compound, space group, case, method, remark, result
single Pd atom on suspended graphene with one C vacancy and N substituted at all 3 rim sites, -, "relaxed adsorbed position, 71 atoms per periodic cell of the sheet", r2SCAN+rVV10, -, work function on the side with the atom 3.93 eV
pseudomorphic cobalt on a bare TaC (100) surface, -, 3-monolayer film, r2SCAN+rVV10, -, "workfunction 4.32 eV; d_min(first layer–C_sub) 1.90 Å; Bader charge q per atom, first atomic layer 0.01 e; abs(m_s) per atom in the topmost layer, Hirshfeld partitioning 2.08 Bohr magnetons; d-band center (ε_d) of the topmost layer relative to E_F -1.80 eV"
Ag lattice-matched in-plane to an Rh(111) substrate, -, 3-monolayer film, r2SCAN+rVV10, the slab's magnetism may be an artefact, "workfunction 4.82 eV; d_min(first layer–Rh_sub) 2.84 Å; Bader charge q per atom, first atomic layer 0.03 e; abs(m_s) per atom in the topmost layer, Hirshfeld partitioning 0.00 Bohr magnetons; d-band center (ε_d) of the topmost layer relative to E_F -4.65 eV"
an adlayer of CHC on Al/Rh-terminated RhAl(110), -, 1.01 nm² cell, rev-vdW-DF2, the surface itself rearranges; lies above a mixture of thinner and denser layers in rev-vdW-DF2, work function at an adsorbate density of 9.9 nm⁻² 3.70 eV; average net Bader charge on each adsorbate at 9.9 nm^-2 -0.78 e
WSi2, I4/mmm, "freestanding 0.68 nm thick membrane with (110) surface orientation, made, 3 atomic planes, ordered array of 5.6 N adatoms per nm² on the upper surface", RPBE on rescaled r2SCAN geometries, this method missed its lab check on elements' work functions, mean work function φ (upper and lower surfaces) 4.81 eV
Zn lattice-matched in-plane to an Fe(100) substrate, -, 3-monolayer film, r2SCAN+rVV10, -, "workfunction 4.35 eV; d_min(first layer–Fe_sub) 2.55 Å; Bader charge q per atom, first atomic layer -0.09 e; abs(m_s) per atom in the topmost layer, Hirshfeld partitioning 0.03 Bohr magnetons"
adlayer of MeCp on Si-terminated ZrSi2(021) (axes c < a < b), -, slab cell with a surface area of 0.92 nm², rev-vdW-DF2, -, work function at an adsorbate density of 4.4 nm⁻² 3.80 eV; average net Bader charge on each adsorbate at 4.4 nm^-2 -0.62 e; work function at an adsorbate density of 5.5 nm⁻² 3.66 eV; average net Bader charge on each adsorbate at 5.5 nm^-2 -0.63 e
"single Cr atom on free-standing graphene with a single C vacancy (biaxial tension, 6%)", -, "relaxed adsorbed position, 71 atoms per periodic cell of the sheet", r2SCAN+rVV10, -, work function on the side with the atom 4.43 eV
an adlayer of SiH on Mo/Si-terminated tetragonal MoSi2(110), -, 1.25 nm² cell, rev-vdW-DF2, -, work function at an adsorbate density of 13.6 nm⁻² 4.50 eV; average net Bader charge on each adsorbate at 13.6 nm^-2 -0.05 e; work function at an adsorbate density of 16.8 nm⁻² 4.48 eV; average net Bader charge on each adsorbate at 16.8 nm^-2 -0.04 e
O adatom layer on IrAl(110) terminated by both Al and Ir atoms, -, slab cell with a surface area of 1.02 nm², rev-vdW-DF2, -, work function at an adsorbate density of 7.8 nm⁻² 5.97 eV; average net Bader charge on each adsorbate at 7.8 nm^-2 -1.41 e
Pd lattice-matched in-plane to an Nb(100) substrate, -, 1-monolayer film, r2SCAN+rVV10, -, "workfunction 4.51 eV; d_min(first layer–Nb_sub) 2.73 Å; Bader charge q per atom, first atomic layer -0.77 e; abs(m_s) per atom in the topmost layer, Hirshfeld partitioning 0.00 Bohr magnetons; d-band center (ε_d) of the topmost layer relative to E_F -2.80 eV"
NbAs, I41md, "freestanding 1.77 nm thick membrane with (001) surface orientation, made, thickness: 12 atomic layers, surfaces: nonequivalent, top termination: Nb", PBEsol on rescaled r2SCAN geometries, this method missed its lab check on elements' work functions, mean work function φ (upper and lower surfaces) 4.47 eV
NH3* on Co(0001), -, slab cell with a surface area of 0.85 nm², rev-vdW-DF2, at best metastable in rev-vdW-DF2, work function at an adsorbate density of 7.1 nm⁻² 2.55 eV; average net Bader charge on each adsorbate at 7.1 nm^-2 -0.06 e
N/Cu(110) with 16.7 N atoms nm⁻² adsorbed on the originally clean surface, -, 0.72 nm² slab cell, r2SCAN+rVV10, "a rebuilt layer, which a real surface needn't reach; the slab may be too thin; this method missed its lab check on level shifts", surface work function 5.26 eV; ΔΦ relative to the unmodified surface 0.72 eV
"initially bare cubic TaN(100), after replacing 1.3 N per nm² by O", -, 0.77 nm² slab cell, rev-vdW-DF2//r2SCAN+rVV10, "a rebuilt layer, which a real surface needn't reach; r2SCAN+rVV10's magnetism here may be an artefact; the starting surface has a lower form", surface work function 4.27 eV; ΔΦ relative to the unmodified surface 0.76 eV
one Re atom on free-standing graphene with a divacancy, -, "where it lands, in a periodic sheet of 70 atoms", r2SCAN+rVV10, -, work function on the side with the atom 4.14 eV
Ru(0001) with O preadsorbed in 25% of the hcp hollows (2×2) after an uptake of 7.9 × 10¹⁴ Cl atoms/cm², -, 1.01 nm² slab cell, r2SCAN+rVV10, this method missed its lab check on level shifts, surface work function 6.11 eV; ΔΦ relative to the unmodified surface 0.82 eV
Cl/Al(100) with 12.6 Cl atoms nm⁻² adsorbed on the originally clean surface, -, 1.27 nm² slab cell, r2SCAN+rVV10, "a rebuilt layer, which a real surface needn't reach; this method missed its lab check on level shifts", surface work function 5.68 eV; ΔΦ relative to the unmodified surface 1.26 eV
Ir, Fm-3m, "freestanding 1.16 nm thick membrane with (100) surface orientation, made, 6 atomic planes, ordered array of 6.7 Cl adatoms per nm² on the upper surface", PBEsol on rescaled r2SCAN geometries, this method missed its lab check on elements' work functions, mean work function φ (upper and lower surfaces) 5.51 eV
adlayer of PtCp on Si-terminated PtSi(011) (axes b < a < c), -, slab cell with a surface area of 1.58 nm², rev-vdW-DF2, -, work function at an adsorbate density of 0.6 nm⁻² 4.28 eV; average net Bader charge on each adsorbate at 0.6 nm^-2 -0.44 e; work function at an adsorbate density of 1.9 nm⁻² 4.23 eV; average net Bader charge on each adsorbate at 1.9 nm^-2 -0.77 e; work function at an adsorbate density of 2.5 nm⁻² 4.03 eV; average net Bader charge on each adsorbate at 2.5 nm^-2 -0.75 e
Os, P63/mmc, "freestanding 0.43 nm thick membrane with (0001) surface orientation, made, thickness of 2 atomic planes", RPBE on rescaled r2SCAN geometries, this method missed its lab check on elements' work functions, WF 4.90 eV
Ag, Fm-3m, "freestanding 0.95 nm thick membrane with (111) surface orientation, made, thickness of 4 atomic planes", RPBE on rescaled r2SCAN geometries, this method missed its lab check on elements' work functions, WF 4.27 eV
adlayer of acac on Rh(211), -, "1.07 nm² cell, acac: acetylacetonate", rev-vdW-DF2, -, work function at an adsorbate density of 3.7 nm⁻² 4.75 eV; average net Bader charge on each adsorbate at 3.7 nm^-2 -0.43 e; work function at an adsorbate density of 4.7 nm⁻² 4.77 eV; average net Bader charge on each adsorbate at 4.7 nm^-2 -0.44 e
Re lattice-matched in-plane to an Rh(100) substrate, -, 1-monolayer film, r2SCAN+rVV10, -, "workfunction 5.43 eV; d_min(first layer–Rh_sub) 2.63 Å; Bader charge q per atom, first atomic layer 0.18 e; abs(m_s) per atom in the topmost layer, Hirshfeld partitioning 0.00 Bohr magnetons; d-band center (ε_d) of the topmost layer relative to E_F -0.97 eV"
Ti lattice-matched in-plane to an Nb(110) substrate, -, 3-monolayer film, r2SCAN+rVV10, -, "workfunction 4.06 eV; d_min(first layer–Nb_sub) 2.82 Å; abs(m_s) per atom in the topmost layer, Hirshfeld partitioning 1.44 Bohr magnetons; d-band center (ε_d) of the topmost layer relative to E_F 1.31 eV"
pseudomorphic Pb on bare ZrN(100), -, 2 monolayers, r2SCAN+rVV10, -, "workfunction 3.69 eV; d_min(first layer–Zr_sub) 3.17 Å; Bader charge q per atom, first atomic layer -0.23 e; abs(m_s) per atom in the topmost layer, Hirshfeld partitioning 0.00 Bohr magnetons"
an adlayer of atomic Mo on Si-terminated Mo5Si3(110), -, 1.01 nm² cell, rev-vdW-DF2, lies above a mixture of thinner and denser layers in rev-vdW-DF2, work function at an adsorbate density of 9.9 nm⁻² 4.41 eV; average net Bader charge on each adsorbate at 9.9 nm^-2 0.06 e; work function at an adsorbate density of 11.9 nm⁻² 4.49 eV; average net Bader charge on each adsorbate at 11.9 nm^-2 0.06 e
pseudomorphic Fe on the (100) surface of fcc Co, -, 3-monolayer film, r2SCAN+rVV10, -, "workfunction 4.90 eV; d_min(first layer–Co_sub) 2.56 Å; Bader charge q per atom, first atomic layer 0.10 e; abs(m_s) per atom in the topmost layer, Hirshfeld partitioning 2.93 Bohr magnetons; d-band center (ε_d) of the topmost layer relative to E_F -1.11 eV"
PtAl, P213, "free-standing wire, 0.55 nm across and running along [100],, 8 atoms per unit cell, composition Al4Pt4", r²SCAN, this method missed its lab check on elements' work functions; partly reconstructed from the ideal cut, WF 4.45 eV
pseudomorphic Ti on clean Ta-terminated θ-TaN(0001), -, 1-monolayer film, r2SCAN+rVV10, the slab's magnetism may be an artefact, "workfunction 4.04 eV; d_min(first layer–Ta_sub) 2.77 Å; Bader charge q per atom, first atomic layer 0.39 e; abs(m_s) per atom in the topmost layer, Hirshfeld partitioning 1.64 Bohr magnetons; d-band center (ε_d) of the topmost layer relative to E_F 1.34 eV"
CN adsorbed on Co/Si-terminated CoSi(100), -, slab cell with a surface area of 1.17 nm², rev-vdW-DF2, the surface itself rearranges, work function at an adsorbate density of 8.5 nm⁻² 7.07 eV; average net Bader charge on each adsorbate at 8.5 nm^-2 -0.88 e
an adlayer of EtCp on Al/Co-terminated CoAl(110), -, 1.6 nm² cell, rev-vdW-DF2, lies above a mixture of thinner and denser layers in rev-vdW-DF2, work function at an adsorbate density of 3.1 nm⁻² 3.73 eV; average net Bader charge on each adsorbate at 3.1 nm^-2 -0.95 e